DFT results

According to r2SCAN, silver vanadium telluride (Ag3VTe4) [P-43m] ((110) biaxial strain, ε = +2%) has a volume of 33.6 Å³ per atom.
At the PBEsol level, gadolinium molybdenum nitride (GdMoN3) [Cmcm] (remark: doubtful) shows a hole mass (harmonic mean over directions) of 0.712 m_e.